First-principles data

Compound	Space group	Method	Remark	Result
Ca2NiCu	Amm2	r2SCAN meta-GGA	-	3d orbital population per Ni atom (occupied states) 9.1; barycentre of the filled part of the Ni 3d band referenced to the Fermi energy -1.27 eV; 3d orbital population per Cu atom (occupied states) 9.8; barycentre of the filled part of the Cu 3d band referenced to the Fermi energy -3.12 eV
AgC4PN4F2	Pbcm	r2SCAN meta-GGA	-	electron m* (∥ c) 6.0 m_0; m_e*[010] 14 m_0; conduction-band effective mass along a 34 m_0
NaInTeSe	Cc	r²SCAN+rVV10 shifted to the HSE06 gap	-	n(589 nm) at 5° from c 2.64; refractive index at 589 nm nearly parallel to a* 2.75; refractive index for 589 nm light polarised parallel to the b-axis 2.83
Li4TiOsO6	C2	r2SCAN meta-GGA	-	Os-projected spin moment magnitude from a calculation with spin-orbit coupling 0.92 μB
Ba2AgAu4Si3	P-4m2	r2SCAN meta-GGA	-	average Bader volume of Ba 24.3 Å^3; average Bader volume of Ag 19.2 Å^3; average Bader volume of Au 24.8 Å^3; average Bader volume of Si 17.6 Å^3
Ca2Co2CP2	C2/m	r2SCAN meta-GGA	-	3d orbital population per Co atom (occupied states) 7.9; barycentre of the filled part of the Co 3d band referenced to the Fermi energy -2.79 eV; 2p orbital population per C atom (occupied states) 3.4; barycentre of the filled part of the C 2p band referenced to the Fermi energy -4.08 eV; 3p orbital population per P atom (occupied states) 4.2; barycentre of the filled part of the P 3p band referenced to the Fermi energy -3.92 eV
MoPt2Au	P4/mmm	r2SCAN meta-GGA	-	free-carrier plasma frequency 6.12 eV; root-mean-square Fermi velocity 5.81 ×10⁵ m/s; product of resistivity and mean free path 8.69 ×10⁻¹⁶ Ω m²; ω_p,min 5.25 eV; maximum Drude plasma frequency 6.51 eV; electrical resistivity times electron mean free path (ρ·λ) for transport along the best axis 7.75 ×10⁻¹⁶ Ω m²
Sr2ZnZrS5	Cmc21	r2SCAN meta-GGA	-	electron DOS mass m_de 1.1 m_0; effective density of states at the conduction band edge at 300 K 3.1e+19 cm^-3; energy distance from the lowest conduction band to the next 0.22 eV; hole effective mass m_p* 1.0 m_0; m_dh* 1.1 m_0; N_v at 300 K 2.9e+19 cm^-3
ordered NaSn0.5Ge0.5Cl3	R3	r²SCAN+rVV10	-	electron mass m* in the basal (ab) plane 1.3 m_0; electron m* (∥ c) 1.1 m_0
BaGa2Ge2	P-3m1	HSE06 hybrid DFT	-	computed band-gap energy 0.00 eV
YTh3O8	C2/m	r2SCAN meta-GGA	-	volume per atom 14.3 Å³ per atom
SrAg3Au2	P6/mmm	r2SCAN meta-GGA	-	strontium electric field gradient (V_zz) 6.57 ×10²¹ V/m²; EFG asymmetry (Sr) 0.00; unsigned quadrupole coupling constant (QCC) of Sr 48.5 MHz; highest zero-field quadrupole resonance frequency of the Sr nuclei 8.08 MHz; silver electric field gradient (V_zz) 11.1 ×10²¹ V/m²; EFG asymmetry (Ag) 0.45
SrBiAs	P2_1/m	r²SCAN+rVV10	-	smallest arsenic–arsenic separation d_min 2.57 Å; smallest bismuth–bismuth separation d_min 3.06 Å; minimum Sr–As interatomic distance 3.31 Å
HfTi2AuC	P4/mmm	r2SCAN meta-GGA	metallic, and in good metals electrons carry most of the heat	ratio of bulk modulus to shear modulus 1.52; longitudinal sound velocity 5.71 km/s; sound velocity v_T (shear mode) 3.38 km/s; Debye-averaged speed of sound 3.74 km/s; θ_Debye 447 K; glass limit of κ_lat 1.1 W/mK
Au4In3Sn3	P3m1	r2SCAN meta-GGA	-	free-carrier plasma frequency 5.47 eV; root-mean-square Fermi velocity 8.96 ×10⁵ m/s; product of resistivity and mean free path 15.7 ×10⁻¹⁶ Ω m²; ω_p,min 4.30 eV; maximum Drude plasma frequency 5.98 eV; electrical resistivity times electron mean free path (ρ·λ) for transport along the best axis 13.1 ×10⁻¹⁶ Ω m²
Ba3CuPtO6	C2/c	r²SCAN+U	-	ΔE_f -2.11 eV atom⁻¹
weberite-type Ag2CoGaF7	-	r²SCAN+U	-	ΔE_f -2.15 eV atom⁻¹
PbLuF5	C2/c	r2SCAN meta-GGA	-	m_e* at 19° from c 0.62 m_0; m_e* at 19° from the (100) plane normal 0.80 m_0; m_e*[010] 1.0 m_0
HfCoAl3	Pnma	r2SCAN meta-GGA	-	volume per atom 15.6 Å³ per atom
Y4CoAg3	P4/mmm	r2SCAN meta-GGA	-	average Bader charge of Y 1.54 e; average Bader charge of Co -1.59 e; average Bader charge of Ag -1.53 e
CsPdH	Cmcm	r²SCAN+rVV10	-	computed direct gap E_g^dir 1.39 eV
Cs3KCl4	Cmmm	r²SCAN+rVV10	-	electron DOS mass m_de 0.43 m_0; effective density of states at the conduction band edge at 300 K 7.1e+18 cm^-3; energy distance from the lowest conduction band to the next 0.39 eV; hole effective mass m_p* 2.3 m_0; m_dh* 11 m_0; N_v at 300 K 8.9e+20 cm^-3
Mg30NiFeO32	P4/mmm	r²SCAN+U	-	electron m* (∥ c) 13 m_0
Ca3BiRu4O14	R-3m	r2SCAN meta-GGA	-	2p orbital population per O atom (occupied states) 5.0; oxygen 2p band centre (filled states only, valence band top at zero) -3.81 eV
FeBe12	I4/mmm	r2SCAN meta-GGA	-	volume scaling exponent of the magnetic moment 1.84; incompressibility K 119 GPa
Y2Ni2Pt5Cu	P4/mbm	r2SCAN meta-GGA	-	volume per atom 16.1 Å³ per atom
CuZn2	Pnma	r2SCAN meta-GGA	-	free-carrier plasma frequency 9.04 eV; root-mean-square Fermi velocity 13.0 ×10⁵ m/s; product of resistivity and mean free path 7.98 ×10⁻¹⁶ Ω m²; ω_p,min 8.97 eV; maximum Drude plasma frequency 9.16 eV; electrical resistivity times electron mean free path (ρ·λ) for transport along the best axis 7.96 ×10⁻¹⁶ Ω m²
HfZrZnAl	I-4m2	r2SCAN meta-GGA	-	optical absorption per unit volume of a small spherical particle in water between 400 and 700 nm 16 μm²/μm³; optical absorption per unit volume of a small spherical particle in water between 700 and 1350 nm 6.0 μm²/μm³
CuCo2Fe3(PO4)6	R3	HSE06 hybrid DFT	-	computed direct gap E_g^dir 1.77 eV
Hf3Zr2Pt2	C2/m	r2SCAN meta-GGA	-	spectral reflectance R(λ) at 450 nm 52 %; spectral reflectance R(λ) at 550 nm 54 %; spectral reflectance R(λ) at 633 nm 56 %; spectral reflectance R(λ) at 650 nm 56 %
CaNiAgGe	P4/nmm	r2SCAN meta-GGA	-	Re ε_r at 633 nm wavelength -6.8; imaginary part of the dielectric constant at a wavelength of 633 nm 11
Zr8Ga4CN3	P-3m1	r2SCAN meta-GGA	-	ΔE_f -1.16 eV atom⁻¹